1. regular aluminum-oxygen bond near the interface of amorphous Al₂O₃ on amorphous InGaZnO₄, 0.8 Å into the amorphous Al2O3 from interface 2, total charge 0, reaction: Al-O + H2 → Al-H + H-O: r²SCAN+rVV10 (remark: one path at one site in one model; a doubtful saddle; no saddle lies above both ends; not checked against measurements) forward barrier height 0.56 eV, activation energy for the reverse reaction, E_a,r 0.00 eV
2. interstitial H near the interface of SiO2 on the polar faces of GaN, 4.8 Å into the GaN from interface 2, the N face, (000-1), of GaN against SiO2, bonded to 1 N at charge +1, bonded to 3 Ga at charge -1: r2SCAN meta-GGA (remark: one site in one model; a metastable level in HSE06; the same calculation in HSE06 missed its lab check) thermodynamic charge transition level ε(0/-1) referenced to the GaN valence band maximum 1.32 eV
3. wurtzite ZnO (P63mc), As on O's site, in its lowest form at each charge: HSE06 hybrid DFT (remark: not checked against measurements) lowest of the three principal elastic dipole components, charge -1, Fermi level pinned to the VBM (positive = lattice dilation) 14.6 eV, middle eigenvalue of the elastic dipole tensor, charge state -1, E_F at the valence band maximum (positive for lattice expansion) 14.6 eV, highest principal component of the elastic dipole tensor, P_max (charge state -1, Fermi level at the valence band maximum, positive for expansion of the host) 15.3 eV
4. perovskite cell of 4 SrTiO₃ units with 1 of its strontium atoms replaced by zinc, stress-free, space group Pm, pseudocubic axes a ≤ b ≤ c: DFT (PBEsol) (remark: the same calculation in PBEsol on the r2SCAN+rVV10 structure missed its lab check) ε_∞ along a 6.16, clamped-ion permittivity along the b axis 5.92, ε^∞_cc 5.32
5. bond scission of adsorbed MoOI₄ that gives MoOI₃* and I* on molybdenum (321): RPBE//rev-vdW-DF2 (remark: this method puts whole depositions too far uphill; a pose with a barely broken bond is lower) Δ_rE for separately adsorbed species -1.65 eV
6. amorphous SiO₂ with 4.1 OH groups/nm², Si atom (in Cl3Si; bonded to 3 Cl, and to O of the surface) of the adsorbed product of the step O-H* + Si(nPr)Cl3 → O-SiCl3* + C3H8, 0.69 nm⁻² coverage: r²SCAN on r²SCAN+rVV10 geometries (remark: one small patch, and a learned potential made the glass; the surface is metastable, as it has a lower form; the product may have lower forms) Bader charge on Si in the ground state 3.00 e, net Bader charge of the core-ionized silicon atom, core-hole charge included 2.68 e, Bader electrons gained by the adsorbate upon core-hole creation (overestimates the charge transfer) 0.22
7. gaseous imidazole⁺, doublet, cation of: imidazole: ωB97X-D3(BJ) zero-point energy 1.931 eV
8. amorphous SiBCN with 8% H (modelled as Si28B24N54C8H10), reaction B-N + NH3 → B-NH2 + H-N of one molecule with one B-N bond, at one 1.51 Å bond picked for a low product, with the attacked B bonded to 3 N, and the leaving N to 1 B and 2 Si at angles of 96° and 105° to the bond: PBE0-D3(BJ) on r²SCAN+rVV10 geometries (remark: the glass is a bond-switching model; this glass's gap and easiest reactions may be those of defects; the search may have missed a lower form) computed E_LUMO − E_HOMO at Γ for the TS cell 3.85 eV
9. beta-Si₃N₄, interstitial P, at the global minimum of its migration energy profile: DFT (PBEsol) (remark: a rival form or path lies close; not checked against measurements) relaxation volume (charge state +1, electron reservoir at the VBM) 4.3 Å³, Ω_rel for q = +1 with E_F at the conduction-band minimum 6.4 Å³
10. CHC/γ-TiAl(110) (Al-terminated), slab area 1.37 × 10⁻¹⁴ cm² per cell: rev-vdW-DF2 (remark: the surface itself rearranges; at best metastable in rev-vdW-DF2) work function at a coverage of 11.7 per nm² 3.34 eV
11. 2H-MoTe2 (P63/mmc), Sb on Te's site, in the growth that favours it most, with chemical potentials relative to the elements of -0.03 eV for Sb and -0.35 eV for Te: r²SCAN+rVV10 with HSE06 band edges (remark: not checked against measurements) defect formation energy at the valence band maximum (q = -1) 1.28 eV, defect formation energy with E_F halfway between the VBM and CBM 0.69 eV
12. gas-phase dissociation GeCl(NMe2)2 → GeCl(NMe2) + NMe2: PBE0-D3(BJ)//ωB97X-D3(BJ) (remark: not checked against measurements) ΔE_diss(0 K) 0.92 eV
13. InGaZnO₄ in a low-density amorphous state at 5.24 g/cm³, Ga atom (bonded to 4 O; 3.71 Å from the defect) at interstitial H (charge -1; as H on metal; nearest metals In at 1.7 Å, Ga at 2.7 Å, Zn at 3.0 Å, Zn at 3.3 Å and Ga at 3.5 Å): r2SCAN meta-GGA (remark: such values missed their lab check; a learned potential made the glass; usually not the lowest form at this charge) ⁷¹Ga NMR quadrupolar coupling parameter C_Q -12.8 MHz, asymmetry η_Q of the quadrupole coupling tensor 0.78
14. amorphous In-Ga oxide (In:Ga = 1:1), In atom (neighbours O at 2.12, 2.14, 2.22, 2.24, 2.31 and 2.44 Å; nearest metal In at 3.10 Å; 4.93 Å from the defect) at an O vacancy (charge +1; the missing O was bonded to 1 In and 2 Ga; nearest metals Ga at 1.7 Å, Ga at 1.7 Å, In at 2.6 Å, In at 3.6 Å and In at 3.9 Å): HSE06 on r²SCAN geometries (remark: not checked against measurements; a learned potential made the glass; this method's Ga and In couplings were 30 to 70% too small in two measured radicals; the isotropic part lacks core polarization; this form is never the stable one in HSE06) a_iso(¹¹⁵In) 127 MHz, principal hyperfine parameter A_ii of ¹¹⁵In (smallest in magnitude) 125 MHz, second-strongest principal hyperfine coupling to the indium-115 nucleus 125 MHz, A_max(¹¹⁵In) (hyperfine principal value of largest magnitude) 132 MHz
15. unsupported (100) nanosheet comprising 8 cationic layers of t-Hf₀.₅Zr₀.₅O₂ (P42/nmc), indexed with a = 3.6 Å, b = 3.6 Å, c = 5.2 Å, alternating Hf/Zr layers, coverage of 2 H₂O per 37 Å² surface cell on each side: r²SCAN+rVV10 (remark: not checked against measurements) avg. bond length of surface O (CN = 3) 2.10 Å, mean Bader charge of 3-coordinate oxygen at the surface -1.31 e, average M–OH bond length for surface OH coordinated to 1 cation 2.08 Å, mean Bader charge of surface μ_1-OH -0.70 e, average bond length d_avg between surface OH and its 2 coordinating cations 2.23 Å, average Bader charge per surface OH group with 2 cation neighbors -0.71 e
16. the aqueous cleavage of the Si-N bond of Si(NH2)3-NHSi(OH)3 (a cluster model of silicon nitride) by water (helped by H3PO4), 3 further explicit waters, etchant at 1 mol/L, associative path: PBE0-D3(BJ)/SMD//B3LYP-D4 (remark: this method missed its lab check) G_rel (TS4, Si-O formation, 25 °C, zero at separated reactants) -41.8 kJ/mol, ΔG(separated reactants → adduct Int4) at 25 °C -74.4 kJ/mol, free energy ΔG of the fifth activated complex (2 hydrogen transfers) relative to the separate reactants at 25 °C -69.7 kJ/mol, Gibbs free energy of the fifth intermediate (adduct) relative to the separated reactants at 25 °C -102.3 kJ/mol, G_rel of the 6th TS (Si–O bond scission, T = 25 °C, zero at separated reactants) -34.5 kJ/mol, Gibbs energy at 25 °C of the sixth reaction intermediate (adduct) minus that of the separated reactants -74.4 kJ/mol
17. hydroxylated monoclinic HfO2(-111), with 2.3 terminal OH and 2.3 bridging OH per nm², N atom (in C6H6N; bonded to H and C, and to Hf of the surface; accepting an H bond from O) of the adsorbed product of the step OH* + aniline → NHPh* + H2O, coverage 0.76 per nm²: HSE06 ΔSCF on r²SCAN+rVV10 geometries (remark: not checked against measurements; the product may have lower forms) N 1s core-level shift (CLS) referenced to N bonded to 2 H and C in a free aniline molecule -2.79 eV
18. Al,Sc-codoped polar orthorhombic (Pca2_1) HfO₂ with Al on 6.25% and Sc on 6.25% of the cation sites and compensating vacancies on 3.12% of the O sites, zero pressure, one Hf₂₈Al₂Sc₂O₆₂ SQS: r²SCAN+rVV10 (remark: not checked against measurements; uncertain, as one strain is very soft) Hill average of the bulk modulus, K_H 191 GPa, arithmetic mean of the Voigt and Reuss shear moduli 74 GPa
19. the third intermediate in the aqueous cleavage of the Si-N bond of SiF3-N(SiH3)2 (a cluster model of silicon nitride) by water (helped by H3PO4), 3 further explicit waters, etchant at 1 mol/L, associative path; at this point: adduct: B3LYP-D4/C-PCM internuclear distance of the scissile Si–N bond to the leaving group 1.959 Å, d(Si–O) of the new bond 1.662 Å, angle between the newly bound group and the leaving group at the reaction center 87 °
20. Al solute at the (101̄3)[12̄10] STGB in hcp Ru, segregant areal density 1.5 nm^-2: RPBE (remark: the same calculation in r2SCAN missed its lab check) lowest segregation energy E_seg,min with respect to the most stable solute site in bulk Ru (negative if bound) -0.49 eV
21. freestanding MoS₂ monolayer with adsorbed OH, molecular adsorbate, areal density 0.72 nm⁻²: r²SCAN+rVV10 shortest O_ads–S_surf bond distance 1.83 Å, largest-magnitude change in O-H bond length on adsorption (signed) -0.003 Å
22. reaction [CH3][N]1[Si]2[N]([CH3])[C]12[CH3]* → cyclo[C(CH3)(NCH3)N(CH3)Si]* on Ir(111): harmonic transition-state theory on optB88-vdW//rev-vdW-DF2 (remark: the same calculation in rev-vdW-DF2 missed its lab check on barriers; only an estimate, as no saddle converged; further bonds break past the saddle) log10 of the forward rate constant in s⁻¹ at 200 °C -1.8, log10 of the forward rate constant in s⁻¹ at 300 °C 0.4, log10 of the forward rate constant in s⁻¹ at 400 °C 1.9, 300 °C reverse rate constant, log10(k/s⁻¹) 9.1
23. H₂S on a-Al₂O₃ with 7.2 F per nm², molecular adsorbate, areal density 0.90 nm⁻²: RPA+rSE@PBEsol//r²SCAN+rVV10 (remark: not checked against measurements; one small patch, and a learned potential made the glass; the surface is metastable, as it has a lower form; a bond of the surface opens) E_slab+ads − E_slab − E_ads,free -0.87 eV
24. the gas-phase dissociation Zn(OtBu)2 → Zn(OtBu) + OtBu: PBE0-D3(BJ)//ωB97X-D3(BJ) (remark: not checked against measurements) ΔE_diss(0 K) 3.52 eV
25. free pair of neutral niobium and lutetium atoms, lowest electronic state found, unrestricted calculation: scalar-relativistic Hartree-Fock (remark: unlike r2SCAN's) net unpaired electron count at an internuclear distance of 1.4 Å 2, net unpaired electron count at an internuclear distance of 1.5 Å 2, net unpaired electron count at an internuclear distance of 1.6 Å 2, net unpaired electron count at an internuclear distance of 1.8 Å 2, net unpaired electron count at an internuclear distance of 2 Å 6, net unpaired electron count at an internuclear distance of 2.2 Å 6
26. N on O's site in amorphous In-Ga-Zn oxide (In:Ga:Zn = 1:3:2), at an O site originally bonded to Ga at 1.85 Å, In at 2.06 Å, In at 2.12 Å, Zn at 2.47 Å, Fermi level at the conduction band minimum, against ½N2 and ½O2: r2SCAN meta-GGA (remark: a learned potential made the glass; not checked against measurements, and a related check on crystals missed; one site in one model) E^f (q = +1) 6.12 eV, E^f (q = -1) 3.89 eV
27. amorphous In-Ga-Zn-O (In:Ga:Zn = 4:2:3), O atom (neighbours Ga at 1.81 Å (which has 4 O), Ga at 1.85 Å (4 O), Zn at 2.13 Å (4 O), In at 2.35 Å (6 O); 3.1 Å from the defect) at an O vacancy (charge +2; the missing O was bonded to 1 In, 1 Ga and 2 Zn; nearest metals Zn at 2.3 Å, Zn at 2.3 Å, Ga at 2.9 Å, Ga at 3.2 Å and In at 3.7 Å): r²SCAN with half a core hole (remark: such values missed their lab check; a learned potential made the glass; includes a lasting rearrangement of the glass) O K-edge onset energy relative to that of the same atom in the defect-free cell 0.10 eV, O K-edge XAS centroid shift vs. the same atom in the defect-free structure -0.08 eV
28. NbCl₅* + SiI₃* → NbCl₄* + SiClI₃* on NbSi₂(101̄2) (Si termination): harmonic transition-state theory on r²SCAN+rVV10//rev-vdW-DF2 (remark: the same calculation in rev-vdW-DF2 missed its lab check on barriers; a lower path, on which other bonds change too, may exist; further bonds break past the saddle) log10 k_fwd (s⁻¹ per site, unit coverages) at 200 °C 0.2, log10 k_fwd (s⁻¹ per site, unit coverages) at 300 °C 2.3, log10 k_fwd (s⁻¹ per site, unit coverages) at 400 °C 3.8, log10(k_rev/s⁻¹) at 300 °C, per site at unit coverages 7.8
29. the reaction Cu(CH3N(CH3)CH2CH(CH2)O)* → Cu* + CH3N(CH3)CH2CH(CH2)O* on Al-terminated θ-CuAl2(001): harmonic transition-state theory on r²SCAN+rVV10//rev-vdW-DF2 (remark: the same calculation in rev-vdW-DF2 missed its lab check on barriers; the surface itself rearranges) log10(k_rev/s⁻¹) at 300 °C, per site at unit coverages 6.9
30. interstitial B at the coincidence interface of Si-terminated CoSi2(111) with β-Si3N4(0001), interfacial solute density of one atom per 0.49 nm², 4:1 surface cells in coincidence at 0°, Si₃N₄ side strained by -1.2% and -1.2%: r2SCAN meta-GGA (remark: not checked against measurements; an idealized interface, with no sites tried inside the Si3N4; the fracture surfaces are metastable) energy to move a solute from an interstitial site in bulk CoSi₂ to the CoSi₂ fracture surface (negative if bound) -1.88 eV
31. rock-salt MgO, H–Al defect pair (Hᵢ–Al_Mg), q = 0: r2SCAN meta-GGA (remark: such values missed their lab check) O 1s binding energy shift relative to defect-free bulk in the initial-state approximation (single atom 0.9 Å from the defect centre) -0.62 eV, initial-state O 1s core-level shift (CLS) in binding energy vs. pristine bulk, mean over 2 atoms 2.2 Å from the defect centre 0.37 eV, O 1s binding energy shift relative to defect-free bulk in the initial-state approximation (single atom 2.5 Å from the defect centre) -0.57 eV, initial-state O 1s core-level shift (CLS) in binding energy vs. pristine bulk, mean over 2 atoms 3.0 Å from the defect centre 0.26 eV, initial-state O 1s core-level shift (CLS) in binding energy vs. pristine bulk, mean over 2 atoms 3.4 Å from the defect centre -0.80 eV, O 1s binding energy shift relative to defect-free bulk in the initial-state approximation (single atom 3.6 Å from the defect centre) 0.58 eV
32. CH₃O(ads) on Ni(111), slab area 0.85 × 10⁻¹⁴ cm² per cell: optB88-vdW//rev-vdW-DF2 (remark: not checked against measurements; the surface itself rearranges; at best metastable in rev-vdW-DF2; a forced packing, past saturation) ΔE_f per adsorbate at θ = 11.8 nm⁻² (ref. CH₄(g), H₂O(g), H₂(g)) 1.47 eV